Simulation summary

1. AuInSb2 (No. 115): MACE-MPA-0 (machine-learned potential) elastic stiffness c44 11.72 GPa, Poisson's ratio νH in the Hill approximation 0.418, aggregate compressional wave velocity VP 2.745 km s⁻¹, S-wave velocity of the polycrystalline material 1.028 km s⁻¹, Debye temperature (elastic) 108.4 K
2. ZrHfGe2O8 (No. 119): DFT (PBEsol) enthalpy of formation -2.7 eV atom⁻¹
3. wurtzite-derived ZnSiN2: PET-OMat-S (machine-learned potential) average volume per atom 11 Å³/atom
4. YScFe4 (F-43m): PW91 DOS near EF (about ±0.2 eV) 0.852 states/eV per atom, spin polarization around the Fermi energy 9.08 %, maximum local spin moment 1.736 μ_B
5. PbSnSeTe (R3m): DFT (PBEsol) average volume per atom 30 Å³/atom
6. In2PAs (No. 156): hybrid DFT (HSE06) calculated VBM–CBM gap 0.6 eV
7. CV2 (P-3m1), +1.5% biaxial strain in the (0001) plane: DFT (PBEsol) strain perpendicular to the (0001) plane -0.672 %
8. ZnGeO3 (No. 12): DFT (PBE) average volume per atom 11 Å³/atom
9. AlYO3 (No. 167): SevenNet-0+D3(BJ) (machine-learned potential) lowest zone-center optical phonon frequency (negative if imaginary) -50.46 cm-1
10. CdGaAlSe4 (I-4): SevenNet-0 (machine-learned potential) Voigt–Reuss–Hill shear modulus 15.41 GPa, E_VRH 39.13 GPa, elastic stiffness c11 39.75 GPa, elastic stiffness c12 19.95 GPa, elastic stiffness c13 23.12 GPa, elastic stiffness c33 43.31 GPa
11. MgCdF4 (Cmmm): DFT (LDA) (remark: without LO-TO splitting) highest optical phonon frequency at Γ 508 cm-1
12. Ge2Si3 (No. 12), biaxial ε∥ = -2%, (001) plane: DFT (r2SCAN) distance from Si to its farthest first-shell neighbor 2.375 Å, strain perpendicular to the (001) plane 1.203 %